Calculated properties

trigonal NaNiO<sub>6</sub>I (P312), (11-20)-oriented surface, 9.9 Å thick film / r2SCAN meta-GGA / magnetization M: 0.11 Bohr magnetons per atom
monoclinic MgSnGe<sub>2</sub>O<sub>6</sub> (C2/c), (001)-oriented surface, 10.7 Å thick film / HSE06 hybrid DFT / average nearest-neighbor distance ⟨d<sub>NN</sub>⟩: 1.789 angstrom / slab thickness between the outermost nuclei: 9.812 angstrom / smallest interatomic separation: 1.704 angstrom
trigonal Zr<sub>2</sub>TiCN<sub>2</sub> (P3m1), point defect Mo<sub>Zr</sub> (next to 3 C and 3 N), dopant: Mo, 25% / MGGAC / electronic density of states near the Fermi level (within about 0.4 eV): 0.362 states/eV per atom
trigonal Ca<sub>2</sub>NiC<sub>2</sub> (P-3m1), (010)-oriented surface, 8.9 Å thick film / MVS / vacuum work function: 3.06 eV